amorphous hydrogenated silicon nitride (SiN:H) with 20 atomic percent hydrogen (simulation cell Si44N62H26), one He atom, at one cell's bottleneck, in a ring of 6 Si and 6 N atoms, centred 1.65 Å from the nearest atom of the undisturbed glass, closest contact He to H 1.76 Å by r2SCAN+rVV10 (remark: not checked against measurements; the glass is a bond-switching model) => barrier to permeation (highest point of the easiest path through the glass, relative to the free gas) 1.03 eV, barrier to diffusion (highest point of the easiest path through the glass, relative to the lowest site) 0.98 eV, zero-point correction to the barrier to permeation 0.07 eV
Si30C10O55H30 model of organosilicate glass (SiCOH) with a methyl-to-silicon ratio of 1:3, one H2 molecule, at one cell's bottleneck, in a ring of 13 Si and 13 O atoms, centred 1.55 Å from the nearest atom of the undisturbed glass, closest contact H to H 2.10 Å by r2SCAN+rVV10 (remark: not checked against measurements; the glass is a bond-switching model) => barrier to permeation (highest point of the easiest path through the glass, relative to the free gas) 0.23 eV, barrier to diffusion (highest point of the easiest path through the glass, relative to the lowest site) 0.34 eV, zero-point correction to the barrier to permeation 0.08 eV
glassy phosphosilicate network of composition Si32P4O74 with 0.125 P atoms per Si, one NH3 molecule, at one cell's bottleneck, in a ring of 8 Si and 8 O atoms, centred 1.89 Å from the nearest atom of the undisturbed glass, closest contact H to O 1.95 Å by PBE0-D3(BJ) on r2SCAN+rVV10 geometries (remark: not checked against measurements; the glass is a bond-switching model; a lower path may be missing) => barrier to permeation (highest point of the easiest path through the glass, relative to the free gas) 0.56 eV, barrier to diffusion (highest point of the easiest path through the glass, relative to the lowest site) 1.29 eV
vitreous Ga2O3, one H2O molecule, at one cell's bottleneck, centred 1.86 Å from the nearest atom of the undisturbed glass, closest contact H to O 1.37 Å by PBE0-D3(BJ) on r2SCAN+rVV10 geometries (remark: not checked against measurements; a learned potential made the glass; for the intact gas, which may also react with the glass; the gas reacts beyond the saddle; one of the path's saddles is unconfirmed, so the barrier may be too low) => barrier to permeation (highest point of the easiest path through the glass, relative to the free gas) 2.23 eV
amorphous SiOC (9 at.% C, no H, modeled as Si42C10O64), one N2 molecule by rev-vdW-DF2 on r2SCAN+rVV10 geometries (remark: not checked against measurements; the glass is a bond-switching model; for the intact gas, which may also react with the glass; in some cells the top is approximate, as no saddle converged) => barrier to permeation (highest point of the easiest path through the glass, relative to the free gas, median over 5 cells) 0.78 eV, barrier to diffusion (highest point of the easiest path through the glass, relative to the lowest site, median over 5 cells) 1.09 eV
vitreous HfSiO4, one H2O molecule, at one cell's bottleneck, in a ring of 2 Hf, 5 Si and 7 O atoms, centred 1.46 Å from the nearest atom of the undisturbed glass, closest contact H to O 1.60 Å by rev-vdW-DF2 on r2SCAN+rVV10 geometries (remark: not checked against measurements; a learned potential made the glass; for the intact gas, which may also react with the glass; a lower path may be missing) => barrier to permeation (highest point of the easiest path through the glass, relative to the free gas) 0.86 eV, barrier to diffusion (highest point of the easiest path through the glass, relative to the lowest site) 2.11 eV
amorphous SiO2 (densified), one Xe atom by PBE0-D3(BJ) on r2SCAN+rVV10 geometries (remark: not checked against measurements; the glass is a bond-switching model) => barrier to permeation (highest point of the easiest path through the glass, relative to the free gas, median over 5 cells) 4.43 eV, barrier to diffusion (highest point of the easiest path through the glass, relative to the lowest site, median over 5 cells) 3.84 eV
amorphous SiO2 with one OH group per six Si atoms (Si36O75H6 model), one N2 molecule, at one cell's bottleneck, in a ring of 7 Si and 7 O atoms, centred 2.06 Å from the nearest atom of the undisturbed glass, closest contact N to H 2.26 Å by r2SCAN+rVV10 (remark: not checked against measurements; the glass is a bond-switching model) => barrier to permeation (highest point of the easiest path through the glass, relative to the free gas) 1.42 eV, barrier to diffusion (highest point of the easiest path through the glass, relative to the lowest site) 1.72 eV, zero-point correction to the barrier to permeation 0.06 eV
amorphous hydrogenated silicon carbonitride (a-SiCN:H) containing 39 at.% hydrogen (Si36N22C28H54 model), one Xe atom, at one cell's bottleneck, centred 1.57 Å from the nearest atom of the undisturbed glass, closest contact Xe to H 2.81 Å by rev-vdW-DF2 on r2SCAN+rVV10 geometries (remark: not checked against measurements; the glass is a bond-switching model) => barrier to permeation (highest point of the easiest path through the glass, relative to the free gas) 0.53 eV, barrier to diffusion (highest point of the easiest path through the glass, relative to the lowest site) 0.87 eV
FSG (SiOF) with 7 at.% F (modeled as Si36F8O68), one triplet O2 molecule, at one cell's bottleneck, in a ring of 9 Si and 9 O atoms, centred 1.72 Å from the nearest atom of the undisturbed glass, closest contact O to F 2.45 Å by rev-vdW-DF2 on r2SCAN+rVV10 geometries (remark: not checked against measurements; the glass is a bond-switching model; the search can miss sites where the gas takes an electron or reacts) => barrier to permeation (highest point of the easiest path through the glass, relative to the free gas) 0.79 eV, barrier to diffusion (highest point of the easiest path through the glass, relative to the lowest site) 1.03 eV
hydrogenated amorphous silicon carbonitride (SiCN:H) with 21% H (modelled as Si46N32C26H28), one H2O molecule by rev-vdW-DF2 on r2SCAN+rVV10 geometries (remark: not checked against measurements; the glass is a bond-switching model; for the intact gas, which may also react with the glass; may be too low, as a cell with no path isn't counted; in some cells a lower path may be missing) => barrier to permeation (highest point of the easiest path through the glass, relative to the free gas, median over 4 cells) 1.14 eV, barrier to diffusion (highest point of the easiest path through the glass, relative to the lowest site, median over 4 cells) 1.81 eV
sp²-hybridized amorphous BN, one Kr atom, at one cell's bottleneck, in a ring of 9 B and 9 N atoms, centred 2.07 Å from the nearest atom of the undisturbed glass, closest contact Kr to N 2.60 Å by PBE0-D3(BJ) on r2SCAN+rVV10 geometries (remark: not checked against measurements; the glass is a bond-switching model; bonds of the glass change) => barrier to permeation (highest point of the easiest path through the glass, relative to the free gas) 1.99 eV, barrier to diffusion (highest point of the easiest path through the glass, relative to the lowest site) 1.92 eV
amorphous Si4O5N2, one CH4 molecule by PBE0-D3(BJ) on r2SCAN+rVV10 geometries (remark: not checked against measurements; a learned potential made the glass) => barrier to permeation (highest point of the easiest path through the glass, relative to the free gas, median over 5 cells) 2.73 eV, barrier to diffusion (highest point of the easiest path through the glass, relative to the lowest site, median over 5 cells) 2.65 eV
SiOCN (amorphous, 11 at% H, model formula Si40O40N18C10H14), one Ar atom, at one cell's bottleneck, in a ring of 9 Si, 6 N and 3 O atoms, centred 1.59 Å from the nearest atom of the undisturbed glass, closest contact Ar to H 2.31 Å by PBE0-D3(BJ) on r2SCAN+rVV10 geometries (remark: not checked against measurements; the glass is a bond-switching model) => barrier to permeation (highest point of the easiest path through the glass, relative to the free gas) 1.00 eV, barrier to diffusion (highest point of the easiest path through the glass, relative to the lowest site) 1.27 eV
SiBCN (amorphous, 8 at% H, model formula Si28B24N54C8H10), one CH4 molecule, at one cell's bottleneck, in a ring of 8 Si, 3 B and 11 N atoms, centred 1.61 Å from the nearest atom of the undisturbed glass, closest contact H to H 1.89 Å by PBE0-D3(BJ) on r2SCAN+rVV10 geometries (remark: not checked against measurements; the glass is a bond-switching model; for the intact gas, which may also react with the glass) => barrier to permeation (highest point of the easiest path through the glass, relative to the free gas) 1.77 eV
borophosphosilicate glass with three B and two P to 14 Si (modelled as Si28B6P4O75), one Ne atom by r2SCAN+rVV10 (remark: not checked against measurements; the glass is a bond-switching model; in some cells the top is approximate, as no saddle converged) => barrier to permeation (highest point of the easiest path through the glass, relative to the free gas, median over 5 cells) 0.22 eV, barrier to permeation with zero-point energy (highest point of the easiest path through the glass, relative to the free gas, median over 5 cells) 0.24 eV, barrier to diffusion (highest point of the easiest path through the glass, relative to the lowest site, median over 5 cells) 0.37 eV, barrier to diffusion with zero-point energy (highest point of the easiest path through the glass, relative to the lowest site, median over 5 cells) 0.38 eV